Formula & Space group & System & Method & Effective mass of electrons [m0] & expt. \\
\hline
tellurium(VI) oxide & P321 & carriers: electrons & HSE06 with spin-orbit coupling where it matters, over all directions & 0.46 & - \\
Mg$_2$ZnSeS$_2$ & Cmc2$_1$ & - & HSE06 with spin-orbit coupling where it matters, over all directions & 0.23 & - \\
MgAl$_2$Te$_4$ & Fd$\bar{3}$m & - & HSE06 with spin-orbit coupling where it matters, over all directions & 0.31 & - \\
germanium & - & - & HSE06 with spin-orbit coupling where it matters & 0.12 & electron mass = 1.64 m_e (heavy electrons (larger of two masses)) \\
Tl2Ge2O7 & Fd-3m & - & HSE06 with spin-orbit coupling where it matters & 0.17 & - \\
ZnIn$_2$SnP$_4$ & I$\bar{4}$2m & - & HSE06 with spin-orbit coupling where it matters, over all directions & 0.11 & - \\
wurtzite CdS & P63mc & - & HSE06 with spin-orbit coupling where it matters, over all directions & 0.18 & electron mass = 0.2 m_e (300 K) \\
spinel Sn$_2$GeN$_4$ & - & - & HSE06 with spin-orbit coupling where it matters, over all directions & 0.16 & - \\